Calculated properties

Calculations on InHf5 [P4/mmm] with DFT (PBEsol) yield an elastic stiffness constant C33 of 163.2 GPa, an elastic stiffness constant C44 of 68.04 GPa, a Poisson's ratio (Voigt–Reuss–Hill average) of 0.292, a polycrystalline P-wave velocity of 3.647 km/s, a v_t (polycrystal) of 1.976 km/s and a θ_D from elastic constants of 236.1 K.

Calculations on SnLaMg2Ge [I4mm] with DFT (PBEsol) yield an elastic stiffness constant C33 of 89.97 GPa, an elastic stiffness constant C44 of 21.16 GPa, a Poisson's ratio (Voigt–Reuss–Hill average) of 0.303, a polycrystalline P-wave velocity of 4.216 km/s, a v_t (polycrystal) of 2.241 km/s and a θ_D from elastic constants of 258.7 K.